Compound & Space group & Theory & Calculated smallest direct gap [eV] \\
\hline
MgPb3Se3Te & R3m & HSE06 & 2.129 \\